bare ruthenium(0001), dichlorodimethylsilane adsorbed, 1.01 nm² periodic slab, gas held at 10 Pa
functional: transition-state theory on rev-vdW-DF2//r²SCAN+rVV10
remark: this method missed its lab check on desorption
log10 of the fractional coverage of physisorbed or chemisorbed intact molecules in equilibrium with the gas at 250 °C, not counting reactions: -6.4

TiN(100) (clean surface), dicarbonyl(methylcyclopentadienyl)(nitrosyl)molybdenum adsorbed on a full inhibitor layer of butanethiol (bound by BuSH → C4H9S* + ½ H2; 5.6 per nm²), less one molecule per cell,, 1.78 nm² periodic slab, gas held at 10 Pa
functional: transition-state theory on rev-vdW-DF2//r²SCAN+rVV10
remark: not checked against measurements; the reference layer relaxed to a lower form; with estimated vibrations
log10 of the fractional coverage of physisorbed or chemisorbed intact molecules in equilibrium with the gas at 250 °C, not counting reactions: -10.2

methylated amorphous SiO2 (a model of SiOCH), with 2.8 Si-CH3 and 1.4 OH per nm², bis(dimethylamino)dimethylsilane adsorbed, 1.45 nm² cell, gas at 10 Pa
functional: transition-state theory on rev-vdW-DF2//r²SCAN+rVV10
remark: not checked against measurements; one patch of a glass that a learned potential made; the slab may have a lower form
log10 of the fractional coverage of physisorbed or chemisorbed intact molecules in equilibrium with the gas at 250 °C, not counting reactions: -6.6

amorphous HfO2 with 6.7 OH/nm², H2O adsorbed on a full inhibitor layer of hexamethyldisilazane (bound by SiMe3(NHSiMe3) + H* → SiC3H9* + SiC3H11N; 2.5 per nm²), 1.19 nm² periodic slab, gas held at 10 Pa
functional: transition-state theory on rev-vdW-DF2//r²SCAN+rVV10
remark: r2SCAN+rVV10 missed its lab check on layers' densities and losses; one patch of a glass that a learned potential made
log10 of the fractional coverage of physisorbed or chemisorbed intact molecules in equilibrium with the gas at 250 °C, not counting reactions: -4.6

bare tungsten(110), tetrakis(dimethylamido)hafnium adsorbed on a full inhibitor layer of 1-hexyne (bound by BuCCH → C6H9* + ½ H2; 5.4 per nm²), 1.48 nm² periodic slab, gas held at 10 Pa
functional: transition-state theory on rev-vdW-DF2//r²SCAN+rVV10
remark: not checked against measurements; with estimated vibrations
log10 of the fractional coverage of physisorbed or chemisorbed intact molecules in equilibrium with the gas at 250 °C, not counting reactions: -10.8

amorphous Al2O3 with 7.2 OH/nm², butylphosphonic acid adsorbed, 1.11 nm² periodic slab, gas held at 10 Pa
functional: transition-state theory on r²SCAN+rVV10
remark: not checked against measurements; one patch of a glass that a learned potential made; the slab has a lower form
log10 of the fractional coverage of physisorbed or chemisorbed intact molecules in equilibrium with the gas at 250 °C, not counting reactions: 0.0

amorphous Si3N4 surface with 4.3 NH2 nm⁻² and 4.3 NH nm⁻², Mo(CO)6 adsorbed on a full inhibitor layer of 2,2,6,6-tetramethyl-3,5-heptanedione (enol) (bound by Hthd + NH2* → C11H19O2* + NH3; 1.7 per nm²), 1.16 nm² periodic slab, gas held at 10 Pa
functional: transition-state theory on optB88-vdW//r²SCAN+rVV10
remark: not checked against measurements; one patch of a glass that a learned potential made; the slab has a lower form; with estimated vibrations
log10 of the fractional coverage of physisorbed or chemisorbed intact molecules in equilibrium with the gas at 250 °C, not counting reactions: -7.6

bare copper(111), (2,4-dimethylpentadienyl)(ethylcyclopentadienyl)ruthenium adsorbed, 0.88 nm² periodic slab, gas held at 10 Pa
functional: transition-state theory on rev-vdW-DF2//r²SCAN+rVV10
remark: this method missed its lab check on desorption; crowded by its periodic images
log10 of the fractional coverage of physisorbed or chemisorbed intact molecules in equilibrium with the gas at 250 °C, not counting reactions: -5.1

amorphous Ta2O5 with 4.7 OH/nm², tetrakis(dimethylamido)hafnium adsorbed on a full inhibitor layer of butanethiol (bound by BuSH + OH* → C4H9S* + H2O; 3.1 per nm²), less one molecule per cell,, 1.27 nm² periodic slab, gas held at 10 Pa
functional: transition-state theory on r²SCAN+rVV10
remark: not checked against measurements; one patch of a glass that a learned potential made; the slab has a lower form; with estimated vibrations
log10 of the fractional coverage of physisorbed or chemisorbed intact molecules in equilibrium with the gas at 250 °C, not counting reactions: -6.6